DFT results

LiAgGe in P6_3mc, using the LiGaGe cell parameters; r²SCAN; resistivity times mean free path, ρλ (along c) 8.816 10⁻¹⁶ Ω m²
nickeline (NiAs) in P63/mmc, -1% biaxial strain in the (0001) plane; PBEsol; resistivity times mean free path, ρλ (along c) 7.780 10⁻¹⁶ Ω m²; energy relative to the unstrained cell 2.055 meV/atom; mean in-plane stress, positive in tension -2.461 GPa
HfWMoC2 in R3m, on the lattice of TiWMoC2; r²SCAN; resistivity times mean free path, ρλ (along c) 7.438 10⁻¹⁶ Ω m²
δ-Al3Ni2, at 4 gigapascals; PBEsol; resistivity times mean free path, ρλ (along c) 18.39 10⁻¹⁶ Ω m²
WMoGe4 in P4/mmm; r²SCAN; resistivity times mean free path, ρλ (along c) 35.90 10⁻¹⁶ Ω m²
L12 LaPd3 in Pm-3m, -1.2% (001) biaxial strain; r²SCAN; resistivity times mean free path, ρλ (along c) 18.52 10⁻¹⁶ Ω m²; energy relative to the unstrained cell 2.542 meV/atom; mean in-plane stress, positive in tension -1.977 GPa
TiNb2N3 in P-6m2, on the lattice of TiW2N3; PBEsol; resistivity times mean free path, ρλ (along c) 90.90 10⁻¹⁶ Ω m²
beryllium (Be) in P6_3/mmc; PBEsol; resistivity times mean free path, ρλ (along c) 23.83 10⁻¹⁶ Ω m²
Ti2VC3 in I4/mmm; r²SCAN; resistivity times mean free path, ρλ (along c) 11.08 10⁻¹⁶ Ω m²
TiTaGe2 in P4/mmm; PBEsol; resistivity times mean free path, ρλ (along c) 9.037 10⁻¹⁶ Ω m²
LaNi2P2 in I4/mmm; r²SCAN; resistivity times mean free path, ρλ (along c) 12.93 10⁻¹⁶ Ω m²
iridium oxide (IrO2) in P4_2/mnm; PBEsol; resistivity times mean free path, ρλ (along c) 15.36 10⁻¹⁶ Ω m²